DFT results

Cd4MgZnSe5Te (Cm), -3% biaxial strain in the (001) plane, other dimensions held; DFT-HSE06; calculated smallest direct gap 1.758 eV; energy relative to the unstrained cell 18.61 meV/atom; mean in-plane stress, positive in tension -3.694 GPa